Computed values

Crystal, Space group, Case, Functional, Remark, Result
Cu10 La1 Y1, Pmmm, -, r²SCAN, -, magnetic moment 0.00 Bohr magnetons per atom
(102)-oriented Be1 Cd3 Te4 surface, I-42m, -, r2SCAN+rVV10, -, ionisation energy 5.54 eV
Ca3 Pd4 Sc1, Pmmm, -, r²SCAN, -, magnetic moment 0.00 Bohr magnetons per atom
Ag1 Ga2 Na1 O4, P-3m1, temperature: 300, r²SCAN, -, "max. principal κL (300 K, BTE, r2SCAN) 15.79 W/(m·K); lattice contribution to the thermal conductivity at 300 K (directional average, single isotope per element, r2SCAN + BTE) 13.14 W/(m·K); four-phonon scattering fraction for heat-carrying modes at 300 K from the Boltzmann transport equation with r2SCAN 7.7 %; thermal-conductivity-weighted median phonon mean free path at 300 K from r2SCAN BTE calculations 25.8 nm; aa component of the lattice thermal conductivity tensor at 300 K (BTE with r2SCAN force constants) 15.79 W/(m·K); r2SCAN lattice thermal conductivity κL in the b direction at 300 K from the phonon Boltzmann equation 15.79 W/(m·K)"
delafossite CuCoO2, -, -, r²SCAN, -, magnetic moment 0.00 Bohr magnetons per atom
Te1 Zr3, I-4, -, G0W0@r2SCAN, -, quasiparticle band narrowing at the Fermi energy (G₀W₀ on top of r²SCAN) 3 %; G0W0 occupied bandwidth (r2SCAN starting point) 3.00 eV; quasiparticle renormalization factor Z at EF from G₀W₀ on top of r²SCAN 0.698
(11-20)-oriented Al1 Fe3 Sc2 surface, R-3m, -, r²SCAN, -, surface energy 1.95 J m⁻²
Er1 Fe3 Mn3 Sn6, P6mm, -, r²SCAN, -, atomic volume 18.3 A^3/atom
K2 Sb3 Te6, C2/m, "wavelength: 633, thickness: 10", r2SCAN+rVV10, -, "lowest principal plasma energy 0.54 eV; principal plasma energy ratio ħω_p,mid/ħω_p,max 0.99; power reflection coefficient at 633 nm 44 %; quasi-static Q_LSPR (−ε1/ε2) at 633 nm 0.00; lightness L* 75; a* (+ red, − green) -2"
H1 La1 Pd1 Si1, P4/nmm, -, r²SCAN, -, K0 81 GPa
(13-2)-oriented Ge1 S4 Tl4 surface, Cc, -, r2SCAN+rVV10, -, surface energy 0.28 J m⁻²
dicyanogen, Pbca, -, HSE, -, "electron complexity factor (HSE06) 1; minimum eigenvalue of the electron effective mass tensor at the HSE06 level 1.42 mₑ; me* (HSE06, heaviest direction) 3.38 mₑ; minimum same-k energy spacing from the lowest conduction band to the next near the conduction band minimum in HSE06 0.16 eV; assured electron complexity factor (HSE06) 1; assured conduction-band density of states effective mass at the HSE06 level 2.18 mₑ"
Ga1 Ni14 Si1, P4/mmm, -, r²SCAN, -, atomic volume 10.7 A^3/atom
Bi2 Mg1 O5, Pbca, -, "HSE06, with r2SCAN's spin-orbit correction", -, theoretical energy gap of the photodiode's absorbing layer 1.67 eV
Ba1 F8 In2, C2/m, -, r²SCAN, -, electronic dielectric permittivity εel (r2SCAN meta-GGA) 2.60
(10-14)-oriented rhombohedral perovskite BiAlO3 surface, -, -, r2SCAN+rVV10, -, surface energy 1.51 J m⁻²
Ca5CuPb3, P63/mcm, "wavelength: 555, thickness: 200", "PBEsol, for the best-conducting or the mean polarisation", above a zero of ε1 at 0.82 eV that is too damped to count, lowest plasmon energy for the electric field along the most conductive direction or averaged over directions 10.81 eV
B10 Cs2 Na2 O17, C2/c, -, r²SCAN, -, ρ 3.01 g/cc; decomposition energy (negative if stable) -6 meV atom⁻¹; cohesive energy of the solid 6.24 eV atom⁻¹
Ga1 K3 S3, P2_1/c, -, r²SCAN, -, E_form -1.32 eV atom⁻¹
O5 P1 W1, Pna2_1, -, "HSE06, on the structure from r2SCAN+U", -, ε_inf 4.29
MgSb2O6, P42/mnm, -, r²SCAN, -, electronic dielectric permittivity εel (r2SCAN meta-GGA) 3.82
LaPdSn, Pnma, -, r2SCAN+rVV10, -, E_form -0.98 eV atom⁻¹
PbCuF6, P-1, -, Boltzmann equation in the hybrid HSE06, -, "coherence fraction κC/κL at 300 K (HSE06, BTE) 11.00 %; mean relative phonon linewidth at 300 K (HSE06) 5.1 %"
(112)-oriented alpha-magnesium sulphate surface, -, -, r²SCAN, -, surface energy 0.49 J m⁻²